At the hybrid DFT (HSE06) level, the (10-10) surface of ZrAgAl (P-62m) (5.9 Å film) shows a DOS within ~0.2 eV of EF of 0.919 states/eV per atom.
According to MACE-MPA-0 (machine-learned potential), a neutral Mg antisite on the Cu site in MgH₆Cu₃O₆Cl₂ (P3̄m1, no. 164) (36-atom cell, from the pure elements) has an energy of formation of -4.45 eV.
According to LDA (VWN), NbCoAl₅ (P4/mmm, no. 123) has a DOS within ~0.4 eV of EF of 0.507 states/eV per atom.
At the DFT (PBEsol) level, Cd substituting for Li (3-fold site) in Li2O (Pnma) (1 in 32) shows a total spin magnetic moment of the cell of 1 μ_B and a maximum local spin moment of 0.160 μ_B.
According to MS1, the (110) surface of Y2Ni3 (Cmce) (8.8 Å film) (remark: doubtful: it includes the strain energy of another functional's geometry) has a surface energy σ of 1.58 J/m2.
At the hybrid DFT (HSE06) level, Au substituting for Pb in K2PbSeTe (P-1) (1 in 6) shows a theoretical largest energy gap near the Fermi level of 1.098 eV, a theoretical energy of the lowest unoccupied state relative to the highest occupied state of 0.529 eV, a total spin magnetic moment of the cell of 1 μ_B and a maximum local spin moment of 0.177 μ_B.
At the hybrid DFT (HSE06) level, Bi₂SbTe₄ (Imma, no. 74) shows a cell volume per atom of 34.9 Å³/atom.
According to DFT (r2SCAN), a neutral interstitial Cu atom in In₂MnZr₂S₆ (C2/m, no. 12) (33-atom cell) (remark: not the ground state) has a total spin magnetic moment of the cell of 14.02 μ_B and a maximum local spin moment of 4.408 μ_B.
At the DFT (r2SCAN) level, a (101̄0)-oriented surface of Pb₂Sn₂S₃Se (R3̄m, no. 166) (3.6 Å film) shows a CBM depth below vacuum of 3.95 eV.
At the hybrid DFT (HSE06) level, Se at the Sb position in In₇As₅Sb₂ (C2/m, no. 12) (1 in 4) shows an energy of substitution of -1.47 eV.
According to MACE-MPA-0 (machine-learned potential), V₂WSi₆ (C222, no. 21) has a K0 of 256 GPa.
According to DFT (PBEsol), Zr2Pt9Sn (P4/mmm) has a DOS within ~0.4 eV of EF of 0.253 states/eV per atom.